compound	system	method	remark	initial-state In 1s binding energy relative to the average for indium in the defect-free film [eV]	initial-state In 1s core-level binding energy shift relative to the same atom in the defect-free structure [eV]
low-density non-crystalline InGaZnO$_{4}$ (mass density 5.53 g/cm³)	In atom (bonded to 6 O; 3.94 Å from the defect) at an O vacancy (charge 0; the missing O was bonded to 4 In; nearest metals In at 2.0 Å, In at 2.1 Å, In at 2.5 Å, In at 2.5 Å and Ga at 3.5 Å)	r2SCAN	not checked against measurements; a learned potential made the glass; with the core hole its sign may differ	0.23	0.04